{"formula": "YCu3Zn", "sg": "I4mm", "xc": "r2SCAN meta-GGA", "interband part of Im ε(ω) at a photon energy of 0.5 eV": 88, "interband part of Im ε(ω) at a photon energy of 0.75 eV": 70, "interband part of Im ε(ω) at a photon energy of 1 eV": 40, "interband part of Im ε(ω) at a photon energy of 1.25 eV": 20, "interband part of Im ε(ω) at a photon energy of 1.5 eV": 15, "interband part of Im ε(ω) at a photon energy of 2 eV": 7.4}